First-principles data

formula & space group & case & theory & remark & highest zone-center phonon [cm-1] \\
\hline
YIn$_{2}$ScN$_{4}$ & Pm, #6 & - & PBEsol & without LO-TO splitting & 616 \\
ordered GaTe$_{0.25}$Se$_{0.25}$S$_{0.5}$ & Cm, #8 & +2% biaxial strain parallel to (100) & PET-OMAD-S+D3(BJ) (machine-learned potential) & without LO-TO splitting & 328 \\
LiMgBN$_{2}$ & I$\bar{4}$m2, #119 & - & PBEsol & without LO-TO splitting & 1709 \\
RuOI2 & Immm & - & HSE06+D3(BJ) & without LO-TO splitting & 790 \\
c-Zr3N4 & I-43d & +1% biaxial strain in the (110) plane, other dimensions held & PBEsol & without LO-TO splitting & 642 \\
SrMgAg$_{5}$ & I$\bar{4}$m2, #119 & - & PET-MAD-S 1.6 (machine-learned potential) & without LO-TO splitting & 258 \\
Rh$_{2}$CuAl$_{3}$ & P$\bar{3}$m1, #164 & - & PBEsol & without LO-TO splitting & 322 \\
Ta$_{4}$NbW & C2/m, #12 & +1.6% biaxial strain parallel to (010) & PBEsol & without LO-TO splitting & 202 \\
LaTi2CoIr & Cmcm & - & PBEsol & without LO-TO splitting & 319 \\
Ti$_{8}$Mo$_{2}$NiPt & I4/mmm, #139 & +1.5% biaxial strain parallel to (100) & PET-OMAD-S (machine-learned potential) & without LO-TO splitting & 273 \\
NaCuHgSiS$_{4}$ & I$\bar{4}$, #82 & - & r2SCAN & without LO-TO splitting & 504 \\
Bi2O2S & P-3m1 & +2% biaxial strain in the (0001) plane, other dimensions held & PBEsol & without LO-TO splitting & 370 \\